Calculated properties

Formula & Space group & Functional & Result \\
\hline
stishovite (SiO$_2$) & P4$_2$/mnm & r²SCAN & shallow-acceptor binding energy (hydrogenic effective-mass model) 261.1 meV; a$_B$* of a hydrogen-like acceptor 2.8 Å; donor level depth E$_C$ − E$_D$ (hydrogenic model) 72.3 meV; effective Bohr radius of a hydrogenic donor 9.4 Å; effective static dielectric constant seen by a point charge 10.5 \\
Sn2O3 & R-3 & r²SCAN & shallow-acceptor binding energy (hydrogenic effective-mass model) 196.1 meV; a$_B$* of a hydrogen-like acceptor 4.4 Å; effective static dielectric constant seen by a point charge 8.5 \\
TiGeO$_4$ & Cmmm & r2SCAN+rVV10 & shallow-acceptor binding energy (hydrogenic effective-mass model) 20.5 meV; a$_B$* of a hydrogen-like acceptor 8.2 Å; donor level depth E$_C$ − E$_D$ (hydrogenic model) 7.3 meV; effective Bohr radius of a hydrogenic donor 24.0 Å; effective static dielectric constant seen by a point charge 42.3 \\
Rb$_2$Pb$_2$Se$_3$ & C2/c & r2SCAN+rVV10 & shallow-acceptor binding energy (hydrogenic effective-mass model) 18.8 meV; a$_B$* of a hydrogen-like acceptor 13.0 Å; donor level depth E$_C$ − E$_D$ (hydrogenic model) 22.6 meV; effective Bohr radius of a hydrogenic donor 10.8 Å; effective static dielectric constant seen by a point charge 31.0 \\